Sn substituting for Pb (next to 2 S and 4 Te) in Pb6SSeTe4 [P1] (1 in 18) was studied in r2SCAN+rVV10, where its substitutional energy equals 0.48 eV.
Within MACE-MPA-0 (machine-learned potential), Mn1 Rh3 Sc2 [Cmmm] is found to have a formation enthalpy of -0.79 eV per atom.